{"compound": "the reaction Ta(N(CH3)2)3(NH2)* + H* → Ta(N(CH3)2)2(NH2)* + HN(CH3)2* on N-terminated ε-TaN(10-11)", "method": "rev-vdW-DF2", "r(Ta···N) of the scissile bond in the transition structure [Å]": 2.54, "r(N···H) of the newly forming bond in the transition structure [Å]": 1.21, "rigid-slab imaginary frequency at the first-order saddle point, given as a positive number [cm^-1]": 374, "net Bader charge of the adsorbate at the transition state [e]": -0.11, "zero-point vibrational energy correction to the forward reaction barrier [eV]": -0.03}